Calculated properties

C12H15NO in P21 / r2SCAN+rVV10 / mean Bader effective charge QB of C 0.16 e / mean Bader effective charge QB of H 0.04 e / mean Bader effective charge QB of O -1.22 e / mean Bader effective charge QB of N -1.31 e
triclinic C15H14BrNO2 in P-1, No. 2 / r2SCAN+rVV10 / shortest H–N distance 1.02 Å / shortest C–H distance 1.08 Å / shortest C–O distance 1.23 Å / C–C nearest-neighbor distance 1.39 Å / shortest C–Br distance 1.90 Å
Sc4Cu3Ag in P4/mmm / DFT (r2SCAN) / unscreened Drude plasma frequency ħω_p 5.06 eV / smallest principal Drude plasma energy ħω_p 4.92 eV / lowest plasmon energy 12.45 eV / quasi-static Q_LSPR (−ε1/ε2) at 633 nm 0.45 / solar absorptance of an opaque sample 40 % / VLT (10 nm film) 53 %
monoclinic SrAg2GeF8 in P2/m, No. 10 / DFT (r2SCAN) / electric field gradient (EFG) Vzz at silver nuclei 11.0 ×10²¹ V/m² / EFG asymmetry (Ag) 0.02 / electric field gradient (EFG) Vzz at strontium nuclei -7.90 ×10²¹ V/m² / EFG asymmetry (Sr) 0.85 / Sr NQCC (absolute value) 58.3 MHz / highest zero-field quadrupole resonance frequency of the Sr nuclei 9.12 MHz
monoclinic Zr2Cr3Si4 in P21/c, No. 14 / DFT (r2SCAN) / shortest Cr–Si distance 2.41 Å / shortest Zr–Si distance 2.67 Å
rhombohedral Rb2BaCr2O8 in R-3m, No. 166 / DFT (r2SCAN) / B/G 2.29 / longitudinal sound velocity 3.92 km/s / transverse sound velocity 2.06 km/s / average sound speed v_avg 2.30 km/s / Debye temperature θD 269 K / κL,min 0.69 W/m-K
WNi2Rh3 in Cmmm / DFT (r2SCAN) / imaginary part of the interband dielectric function at 3 eV 27 / imaginary part of the interband dielectric function at 5 eV 7.4
orthorhombic Cs2TeI in Cmcm, No. 63 / r2SCAN+rVV10 / enthalpy of formation -1.4 eV per atom
orthorhombic CaVO3 in Pnma / r2SCAN+U / electron effective mass me* along the a direction 0.65 m_0 / electron effective mass along c 0.86 m_0 / me*[010] 5.5 m_0
HfZrZnAl in I-4m2 / DFT (r2SCAN) / 3p-projected electron count per Al site in the occupied bands 2.6 / Al 3p-band center vs. EF (occupied states) -2.63 eV
cubic Li4(BH4)(NH2)3 in I213, No. 199 / hybrid DFT (HSE06) / computed E_gap 5.2 eV
Y3CrAl3Ge2 in P-62m / DFT (r2SCAN) / density of states at the Fermi level 0.21 per eV per atom
tetragonal Sc6RuPd in I4/mmm, No. 139 / DFT (r2SCAN) / maximum ρλ over the transport axes 36.5 ×10⁻¹⁶ Ω m² / degree of spin polarization of the current 3 %
monoclinic Pd3Ag2Au4 in C2/m, No. 12 / DFT (r2SCAN) / reflectance at a wavelength of 450 nm 51 % / reflectance at a wavelength of 550 nm 56 % / reflectance at a wavelength of 633 nm 60 % / reflectance at a wavelength of 650 nm 61 %
orthorhombic YMnNi4 in Cmmm, No. 65 / DFT (r2SCAN) / 4d-projected electron count per Y site in the occupied bands 2.3 / Y 4d-band center vs. EF (occupied states) -2.58 eV / 3d-projected electron count per Mn site in the occupied bands 5.7 / Mn 3d-band center vs. EF (occupied states) -2.71 eV / 3d-projected electron count per Ni site in the occupied bands 8.9 / Ni 3d-band center vs. EF (occupied states) -1.85 eV
trigonal YCrMoO6 in P-31c, No. 163 / r2SCAN+U shifted to the HSE06 gap / n⊥c (λ = 589 nm) 2.43 / refractive index along the c axis at 589 nm 2.30